Simulation summary

1. K3RbCdP2 in R3m: r2SCAN a-axis length 5.727 Å, c lattice constant 27.59 Å, D_calc 2.397 g/cm³, average nearest-neighbor distance ⟨d_NN⟩ 2.952 Å
2. PbZnY in #194, -1.5% equibiaxial strain in (112̄0): r2SCAN a-axis length 4.488 Å, c lattice constant 16.04 Å, D_calc 8.473 g/cm³, average nearest-neighbor distance ⟨d_NN⟩ 2.823 Å, minimum first-shell distance around Zn 2.706 Å, first-shell Zn bond distance (max.) 2.947 Å